Calculated properties

Be2SnAs2 (P-3m1) by HSE06 => V/N 18.1 Å3/atom
cubic HfBa2PoO6 (Fm-3m) by HSE06 => V/N 15.8 Å3/atom
rhombohedral NbRaO3 (R-3m) by r2SCAN => V/N 15.0 Å3/atom
tetragonal BiSrRa (I4/mmm) by r²SCAN+rVV10 => V/N 44.1 Å3/atom